amorphous Si28B6P4O75 (BPSG, 3 B : 2 P : 14 Si), reaction Si-O + H2O → Si-OH + H-O of one molecule with one Si-O bond, attack on the Si of one SiO4 unit, at a 1.65 Å bond selected for a low-lying product, leaving O attached to 1 P and 1 Si at an angle of 137° | PBE0-D3(BJ) on r²SCAN+rVV10 geometries (remark: the glass is a bond-switching model) | calculated zone-centre energy gap of the cell prior to the molecule's arrival: 7.73 eV | calculated Eg (supercell, Γ, pre-reaction complex): 7.76 eV | calculated supercell bandgap at the Γ point in the transition state: 6.99 eV | calculated cell bandgap at the Γ point after the reaction: 7.48 eV